Task: estimate the PBE result for the point defect As<sub>P</sub> in indium triphosphide (R-3m, #166) (As doping level: 4.17%) (remark: doubtful).
Answer: density of states within about 0.4 eV of the Fermi level 0.144 states/eV per atom

Task: estimate the RPBE result for the (100) surface of TeO3 (Pnma) (10.6 Å film) (remark: doubtful: it includes the strain energy of another functional's geometry).
Answer: surface energy 0.9 J/m2

Q: What does PBEsol give for the point defect Zn<sub>Ga</sub> (next to 4 P) in Ga<sub>3</sub>P<sub>2</sub>Sb (P3m1, #156) (Zn doping level: 16.7%)?
A: The density of states within about 0.4 eV of the Fermi level is 0.166 states/eV per atom.

Task: estimate the LDA result for a sheet of PbSe (Cmcm) (4 layers).
Answer: cleavage energy 0.4 J/m2